Simulation summary

Compound, System, Method, Remark, Initial-state Zn 1s binding-energy shift (relative to its element's mean in the defect-free film) [eV], Initial-state Zn 1s binding-energy shift (relative to the same atom without the defect) [eV]
amorphous Ga-Zn oxide (Ga:Zn = 1:1), "Zn atom (bonded to 3 O and 1 H; to 4 O without the defect; 2.10 Å from the defect) at an O vacancy holding one H (charge +1; as H on metal; the missing O was bonded to 1 Ga and 3 Zn; nearest metals Ga at 1.9 Å, Zn at 2.1 Å, Zn at 2.7 Å, Ga at 2.8 Å and Zn at 3.1 Å)", r²SCAN, "not checked against measurements; a learned potential made the glass; without the cell's charged background, about 0.2 eV higher per unit of positive charge; with the core hole its sign may differ", 0.71, 0.68
amorphous In-Zn oxide (In:Zn = 1:3), "Zn atom (bonded to 4 O; 3.66 Å from the defect) (the lower in shift of 2 such) at interstitial H (charge +1; as a hydroxyl; nearest metals Zn at 2.3 Å, Zn at 2.4 Å, Zn at 2.5 Å, Zn at 2.8 Å and In at 3.3 Å)", r²SCAN, "not checked against measurements; a learned potential made the glass; includes a lasting rearrangement of the glass; without the cell's charged background, about 0.2 eV higher per unit of positive charge; with the core hole its sign may differ", -0.38, 0.02
amorphous ternary oxide containing indium and zinc in a mole ratio of 2 to 1, "Zn atom (bonded to 4 O; 3.98 Å from the defect) at an O vacancy with one H 3.3 Å away (charge -1; as H on metal; the missing O was bonded to 3 In and 1 Zn; the metals nearest to the vacant site are In at 1.8 Å, In at 1.9 Å, In at 2.0 Å, In at 3.4 Å and In at 3.5 Å)", r²SCAN, "not checked against measurements; a learned potential made the glass; metals trap two of the electrons, and in HSE06 such forms are almost never as stable as charge +1; without the cell's charged background, about 0.2 eV higher per unit of positive charge; with the core hole its sign may differ", 0.17, 0.15
a-InGaZnO (In:Ga:Zn = 1:3:6), "Zn atom (bonded to 4 O; 2.89 Å from the defect) at interstitial H (charge +1; as a hydroxyl; nearest metals Zn at 2.3 Å, Zn at 2.4 Å, Zn at 2.8 Å, Zn at 2.9 Å and In at 2.9 Å)", r²SCAN, "not checked against measurements; a learned potential made the glass; without the cell's charged background, about 0.2 eV higher per unit of positive charge; with the core hole its sign may differ", 0.15, 0.12
amorphous ternary oxide containing indium and zinc in a mole ratio of 1 to 5, "Zn atom (neighbours O at 1.94, 2.00 and 2.02 Å; H at 1.61 Å; nearest metal In at 2.85 Å; 1.61 Å from the defect) at an O vacancy with one H 4.0 Å away (charge -1; as H on metal; the missing O was bonded to 4 Zn; the metals nearest to the vacant site are In at 1.9 Å, Zn at 2.0 Å, Zn at 2.0 Å, Zn at 2.0 Å and In at 3.2 Å)", r²SCAN, "not checked against measurements; a learned potential made the glass; it may ionize in a larger cell; metals trap two of the electrons, and in HSE06 such forms are almost never as stable as charge +1; without the cell's charged background, about 0.2 eV higher per unit of positive charge; with the core hole its sign may differ", 0.24, 0.23
a-InGaZnO (In:Ga:Zn = 1:1:2), "Zn atom (bonded to 4 O; 3.07 Å from the defect) at an O vacancy holding one H (charge -1; as H on metal; the missing O was bonded to 1 In, 1 Ga and 1 Zn; nearest metals Ga at 1.7 Å, In at 2.2 Å, Zn at 2.4 Å, Zn at 3.1 Å and Zn at 3.2 Å)", r²SCAN, "not checked against measurements; a learned potential made the glass; it may ionize in a larger cell; metals trap two of the electrons, and in HSE06 such forms are almost never as stable as charge +1; without the cell's charged background, about 0.2 eV higher per unit of positive charge; with the core hole its sign may differ", -0.08, -0.31
amorphous ternary oxide containing gallium and zinc in a mole ratio of 1 to 2, "Zn atom (bonded to 4 O; 3.91 Å from the defect) at interstitial H (charge +1; as a hydroxyl; nearest metals Ga at 2.4 Å, Zn at 2.4 Å, Zn at 2.5 Å, Zn at 2.9 Å and Zn at 3.0 Å)", r²SCAN, "not checked against measurements; a learned potential made the glass; includes a lasting rearrangement of the glass; without the cell's charged background, about 0.2 eV higher per unit of positive charge; with the core hole its sign may differ", 0.37, -0.19
amorphous In-Ga-Zn oxide (In:Ga:Zn = 1:2:1), "Zn atom (bonded to 5 O; to 6 O without the defect; 2.73 Å from the defect) at interstitial H (charge +1; as a hydroxyl; nearest metals Ga at 2.4 Å, Ga at 2.4 Å, Zn at 2.6 Å, Zn at 2.7 Å and In at 2.8 Å)", r²SCAN, "not checked against measurements; a learned potential made the glass; without the cell's charged background, about 0.2 eV higher per unit of positive charge; with the core hole its sign may differ", 0.20, 0.18
amorphous In-Ga-Zn oxide (In:Ga:Zn = 5:1:3), "Zn atom (bonded to 4 O; 3.04 Å from the defect) at interstitial H (charge +1; as a hydroxyl; nearest metals Zn at 2.3 Å, Zn at 2.4 Å, Zn at 2.6 Å, In at 2.8 Å and Zn at 3.0 Å)", r²SCAN, "not checked against measurements; a learned potential made the glass; without the cell's charged background, about 0.2 eV higher per unit of positive charge; with the core hole its sign may differ", -0.07, 0.05
amorphous ternary oxide containing gallium and zinc in a mole ratio of 1 to 5, "Zn atom (bonded to 4 O; 3.23 Å from the defect) at interstitial H (charge -1; as H on metal; nearest metals Zn at 1.6 Å, Ga at 2.6 Å, Zn at 2.7 Å, Zn at 3.0 Å and Ga at 3.0 Å)", r²SCAN, "not checked against measurements; a learned potential made the glass; usually not the lowest form at this charge; includes a lasting rearrangement of the glass; without the cell's charged background, about 0.2 eV higher per unit of positive charge; with the core hole its sign may differ", 0.04, -0.07
a-InGaZnO (In:Ga:Zn = 2:3:1), "Zn atom (bonded to 4 O; 3.48 Å from the defect) at an O vacancy holding one H (charge +1; as H on metal; the missing O was bonded to 2 Ga and 1 Zn; nearest metals Ga at 1.7 Å, Ga at 1.7 Å, Zn at 2.6 Å, Ga at 3.5 Å and Zn at 3.5 Å)", r²SCAN, "not checked against measurements; a learned potential made the glass; includes a lasting rearrangement of the glass; without the cell's charged background, about 0.2 eV higher per unit of positive charge; with the core hole its sign may differ", -0.14, -0.35
amorphous In-Ga-Zn oxide (In:Ga:Zn = 2:1:2), "Zn atom (bonded to 4 O; 3.44 Å from the defect) at an O vacancy with one H 2.9 Å away (charge -1; as H on metal; the missing O was bonded to 2 Ga and 1 Zn; the metals nearest to the vacant site are In at 2.1 Å, In at 2.1 Å, Zn at 2.2 Å, Zn at 3.3 Å and Ga at 3.4 Å)", r²SCAN, "not checked against measurements; a learned potential made the glass; it may ionize in a larger cell; metals trap two of the electrons, and in HSE06 such forms are almost never as stable as charge +1; includes a lasting rearrangement of the glass; without the cell's charged background, about 0.2 eV higher per unit of positive charge; with the core hole its sign may differ", 0.48, 0.44
a-InGaZnO (In:Ga:Zn = 1:1:4), "Zn atom (bonded to 3 O; to 4 O without the defect; 1.79 Å from the defect) at an O vacancy holding one H (charge -1; as H on metal; the missing O was bonded to 1 In and 2 Zn; nearest metals Zn at 1.6 Å, Zn at 1.8 Å, In at 1.8 Å, In at 2.8 Å and Zn at 2.8 Å)", r²SCAN, "not checked against measurements; a learned potential made the glass; metals trap two of the electrons, and in HSE06 such forms are almost never as stable as charge +1; without the cell's charged background, about 0.2 eV higher per unit of positive charge; with the core hole its sign may differ", 1.04, 0.89
low-density amorphous InGaZnO4 (4.75 g/cm³), "Zn atom (bonded to 3 O; 3.60 Å from the defect) at an O vacancy with one H 3.0 Å away (charge -1; as H on metal; the missing O was bonded to 2 In and 1 Zn; the metals nearest to the vacant site are In at 1.4 Å, In at 2.4 Å, Zn at 2.6 Å, Ga at 3.1 Å and In at 3.7 Å)", r²SCAN, "not checked against measurements; a learned potential made the glass; metals trap two of the electrons, and in HSE06 such forms are almost never as stable as charge +1; without the cell's charged background, about 0.2 eV higher per unit of positive charge; with the core hole its sign may differ", 0.12, 0.03
a-InGaZnO (In:Ga:Zn = 1:4:1), "Zn atom (bonded to 4 O; to 5 O without the defect; 2.72 Å from the defect) at an O vacancy (charge 0; the missing O was bonded to 2 Ga and 1 Zn; nearest metals Ga at 1.5 Å, Ga at 1.6 Å, Zn at 2.7 Å, Ga at 3.0 Å and Ga at 3.5 Å)", r²SCAN, not checked against measurements; a learned potential made the glass; with the core hole its sign may differ, 0.67, 0.98
a-InGaZnO (In:Ga:Zn = 3:1:2), "Zn atom (neighbours O at 1.90, 1.90 and 1.94 Å; H at 1.84 Å; nearest metal Ga at 2.92 Å; 1.84 Å from the defect) at an O vacancy holding two H (charge +2; as one H on metal and a hydroxyl; the missing O was bonded to 1 In and 2 Zn; nearest metals Zn at 1.9 Å, Zn at 2.0 Å, In at 2.1 Å, In at 3.3 Å and Ga at 3.4 Å)", r²SCAN, "not checked against measurements; a learned potential made the glass; without the cell's charged background, about 0.2 eV higher per unit of positive charge; with the core hole its sign may differ", 0.77, 1.16